Compound	Space group	System	Method	Remark	Result
orthorhombic CoNiSi₄	Pmmn, No. 59	Al-on-Co substitution, 1 out of 4	r2SCAN	-	substitutional energy 3.96 eV
rhombohedral Nb₂W₃Mo₂	R3̄m, No. 166	neutral W-on-Mo antisite defect, 28-atom cell, chemical potentials of the pure elements	SCAN+rVV10	doubtful: it includes the strain energy of another functional's geometry	formation enthalpy 0.10 eV
monoclinic ZnAl₄O₇	C2/c, No. 15	neutral H in an interstitial position, 48-atom cell, chemical potentials of the pure elements	MACE-MPA-0 (machine-learned potential)	-	formation enthalpy 0.45 eV
orthorhombic TaNb₇N₅	Amm2, No. 38	neutral vacancy on the Nb sublattice (site 4 of 4), 26-atom supercell	BEEF-vdW	-	density of electronic states g(E) within roughly 0.4 eV on either side of the Fermi level 0.480 states/eV per atom
triclinic Mn₃Al₂Si₃	P1̄, No. 2	Sb-on-Si substitution (next to 1 Al and 6 Mn), 1 out of 12	r2SCAN	doubtful	length of lattice vector a 4.678 Å; lattice parameter b 6.457 Å; c-axis length 7.637 Å; mean dopant–neighbour distance over the 7 closest atoms 2.534 Å; volumetric strain based on volume per atom 3.661 %
monoclinic YPdGe₂	P2₁/m, No. 11	Hf-on-Y substitution, 1 out of 8	r2SCAN	-	length of lattice vector a 3.950 Å; lattice parameter b 4.224 Å; c-axis length 9.363 Å; mean dopant–neighbour distance over the 14 closest atoms 3.223 Å; volumetric strain based on volume per atom -1.521 %
monoclinic RbAg₃Te₂	C2/m, No. 12	(110) surface plane, t_film = 4.3 Å	PBEsol	-	computed min. direct gap 1.898 eV
AgZn2GaSe4	Fmm2	-	HSE06	-	electron effective mass 0.12 m_0
tetragonal ordered AgCl₀.₅Br₀.₅	I4̄2d, No. 122	(110) surface plane, t_film = 10.6 Å	MS2	-	electron affinity (EA) 4.63 eV
YPdZn	P-62m	-	PBEsol	-	average volume per atom 18.9 Å3/atom
monoclinic ordered In₀.₅Al₀.₅Se	C2/c, No. 15	(001) surface plane, t_film = 7.4 Å	LDA	-	computed min. direct gap 1.355 eV
monoclinic MoTlOI₄	C2, No. 5	-	HSE06	not the ground state	maximum local spin moment 0.499 Bohr magnetons
cubic rhodium(III) fluoride (RhF₃)	Fd3̄m, No. 227	O-on-F substitution, 8.33% O doping	HSE06	-	length of lattice vector a 10.27 Å; mean dopant–neighbour distance over the 2 closest atoms 1.861 Å; volumetric strain based on volume per atom -0.805 %
tetragonal HgSb₂	I4₁/amd, No. 141	(110) surface plane, t_film = 4.1 Å	HSE06	-	electron affinity (EA) 3.43 eV
monoclinic SrAsO₃	C2/m, No. 12	-	r2SCAN	-	average volume per atom 12.2 Å3/atom
rhombohedral SrAuAg₂	R3m, No. 160	(112̄0) surface plane, t_film = 9.3 Å	PBEsol	-	density of electronic states g(E) within roughly 0.2 eV on either side of the Fermi level 0.391 states/eV per atom